First-principles data

We ran the study of a defect (r2SCAN+rVV10, against HSE06's band edges) on a thallium dopant on a germanium site in orthorhombic GeS [Pnma] and found that its defect formation energy for a midgap Fermi level, minimized over the allowed atomic chemical potentials is 0.31 eV.

When Tl2MgCl8 [C2/m] is calculated with the study of doping limits (r2SCAN+rVV10, against HSE06's band edges), the n-type doping limit below the conduction band minimum is 0.34 eV and the p-type Fermi-level pinning energy above the valence-band maximum is 0.95 eV.

We ran r2SCAN+rVV10 on Hf2SiSe2 [R-3m] and found that its atomic volume is 22.4 A^3/atom.

When the (170) surface of TaMoB3 [Cmcm] is calculated with r2SCAN meta-GGA, the surface energy γ is 2.30 J/m^2.

When CuCSeO3F3 [R-3] is calculated with r2SCAN+rVV10, the theoretical density is 3.55 g/cm³, the ΔE vs. competing phases is 474 meV per atom and the cohesion energy is 3.86 eV atom⁻¹.

When Na2ZnSiSe4 [I-4] is calculated with HSE06 hybrid DFT, the calculated VBM–CBM gap is 3.27 eV.

We ran r2SCAN meta-GGA on the Nb2IrAl3 (10-10) surface [P63/mmc] and found that its vacuum work function is 3.93 eV.

When cubic pyrochlore Sc2Ge2O7 is calculated with derived from the study of a defect (r2SCAN, against HSE06's band edges), and from the study of self-trapping (r2SCAN, with the carrier's self-interaction removed), the reaction energy for replacement of a hole by a proton is -0.85 eV.

We ran r2SCANh on ordered Ba0.9375Sr0.0625Zr0.75Ti0.25O3 [Cm] and found that its calculated SOC-corrected band gap is 4.07 eV, its theoretical density is 6.13 g/cm³ and its ΔE vs. competing phases is 15 meV per atom.

We ran r2SCAN meta-GGA on Ti6ZnSn [Pm-3] and found that its maximum atomic magnetic moment μ_max is 0.55 μB, its magnetization is 0.00 T, its absolute spin polarisation at the Fermi level is 0.00 % and its E(lowest non-FM order) − E(FM) is -10 meV per magnetic atom.

When a fluorine dopant on an oxygen site in scheelite SrWO4 [I41/a] is calculated with the study of a defect in HSE06 (with r2SCAN's lattice and size correction), the HSE06 defect acceptor level above the VBM is 5.49 eV, the deepest defect level from the nearest band edge (HSE06) is 1.93 eV and the HSE06 dopant donor ionization energy EC − ED is 1.93 eV.

When Sr5Si2N6 [P212121] is calculated with r2SCAN meta-GGA, the high-frequency dielectric constant ε∞ (r2SCAN) is 5.00.